[HSEsol] SrPb₄Se₅ (010) surface (Immm, orthorhombic), t_film = 9.2 Å: valence band maximum below the vacuum level = 4.9 eV
[vdW-DF-cx] Sc4Al3N7 (Cm), neutral Sc vacancy (site 1 of 4), 42-atom cell (remark: doubtful: the moment doesn't fit the electron count, so bands are partly filled on this k-mesh): total magnetization of the cell = 0.586 Bohr magnetons, maximum site-projected spin moment = 0.052 Bohr magnetons
[MACE-MPA-0 (machine-learned potential)] SrRuAlO6 (P312): bulk elastic modulus = 85 GPa
[GGA-PBEsol] Mn₄AlGa₃Ge₄ (I4mm, tetragonal): formation energy from the elements = -0.2 eV/atom
[GGA-PBEsol] silver zinc phosphate (AgZnPO₄) (I4̄, tetragonal), (100)-oriented surface, t_film = 7.7 Å: calculated minimum vertical band gap = 2.102 eV
[r²SCAN] CuZnBi (110) surface (F4̄3m, cubic), t_film = 10.9 Å: calculated bandgap energy = 0.0 eV
[r²SCAN] TiTaCN (R3m, rhombohedral), oxygen-on-carbon substitution, 1 out of 7: unit-cell parameter a = 3.089 Å, lattice parameter c = 15.18 Å, ⟨dNN⟩ (dopant site, 6-fold coordination) = 2.307 Å, relative change in mean atomic volume = 0.082 %
[DFT-LDA] YUBi₂ (P4/mmm, tetragonal): mean atomic volume = 29 Å3/atom
[rMS-RPBEl] TaIr₂Ga (100) surface (I4/mmm, tetragonal), t_film = 8.0 Å: workfunction = 4.8 eV
[r2SCAN+rVV10] Ta₂Nb₂Ru (110) surface (I4/mmm, tetragonal), t_film = 9.0 Å: electronic DOS in a window of about ±0.2 eV centered on the Fermi energy = 0.933 states/eV per atom
[HSE] MgLa₂ (001) surface (Cmcm, orthorhombic), t_film = 14.3 Å (remark: doubtful: it includes the strain energy of another functional's geometry): specific surface energy = 0.8 J/m2
[r²SCAN] Zr₂NiSi₃ (Fmmm, orthorhombic), neutral vacant zirconium site (next to 2 Ni and 10 Si), calculated in a cell of 24 atoms: average outward relaxation of the first-neighbor shell around the defect = -0.034 Å, maximum atomic displacement in the host lattice = 0.118 Å
[GGA-PBEsol] CaCu2Si (P63/mmc), Pt substituting for Cu, 1 in 16: ΔE_sub = -1.1 eV
[HSE] Ba2YHfO6 (Fm-3m), neutral Ba vacancy, 40-atom cell: electronic DOS in a window of about ±0.4 eV centered on the Fermi energy = 0.703 states/eV per atom
[r2SCAN+D3(BJ)] silicon diselenide (SiSe₂) (P4̄m2, tetragonal), 2D sheet, N = 2 layers: hole effective mass (harmonic mean over directions) = 0.517 m0
[HSE] Eu₂PBr (112̄0) surface (R3̄m, rhombohedral), t_film = 8.4 Å (remark: doubtful): calculated bandgap energy = 0.9 eV
[r2SCAN+rVV10] Zn5STe4 (Cm), I substituting for Te (site 2 of 2), 1 in 12: ΔE_sub = 1.3 eV
[r²SCAN] Li₂TlMnBr₆ (P1̄, triclinic): net magnetization = 0.4 μB/atom
[r2SCAN+SOC] Y₄PdZn₂Al (101̄0) surface (R3̄m, rhombohedral), t_film = 4.3 Å: workfunction = 3.1 eV
[HSE] SrCaTi₂O₆ (100) surface (I4̄2m, tetragonal), t_film = 8.1 Å: calculated bandgap energy = 3.9 eV
[r²SCAN] NaZnP (P6₃/mmc, hexagonal), neutral antisite zinc on the sodium sublattice, 24-atom cell, μi = μi(pure element): defect formation energy = 2.6 eV
[GGA-PBEsol] yttrium sesquitelluride (Y₂Te₃) (Fddd, orthorhombic), (001)-oriented surface, t_film = 6.4 Å: specific surface energy = 0.5 J/m2
[HSE] Pd₆Se₇Cl (Pm, monoclinic), two widely spaced dopants: electronic DOS in a window of about ±0.4 eV centered on the Fermi energy = 0.398 states/eV per atom
[r2SCAN+SOC] Cu3SbTe4 (I-42m), Zn substituting for Cu (site 2 of 2), 1 in 12 (remark: doubtful: it includes the strain energy of another functional's geometry): ΔE_sub = -0.5 eV